{"formula": "Ca3AuN", "sg": "Pm-3m", "case": "+1.2% uniaxial strain along [001]", "xc": "DFT-r2SCAN", "theoretical density [g/cc]": 4.919, "average nearest-neighbor distance ⟨dNN⟩ [angstrom]": 2.603, "shortest Ca–neighbor distance in the first coordination shell [angstrom]": 2.397, "distance from Ca to its farthest first-shell neighbor [angstrom]": 2.432, "mean ε_trans [%]": -0.235}
{"formula": "Sn2Ta3Hf3", "sg": "#155", "xc": "DFT-r2SCAN", "theoretical density [g/cc]": 13.61, "average nearest-neighbor distance ⟨dNN⟩ [angstrom]": 2.794, "a [angstrom]": 7.560, "unit-cell edge length c [angstrom]": 9.733, "mean separation ⟨d⟩ between hafnium and its 14 closest neighbors [angstrom]": 3.170, "mean separation ⟨d⟩ between tantalum and its 14 closest neighbors [angstrom]": 3.154}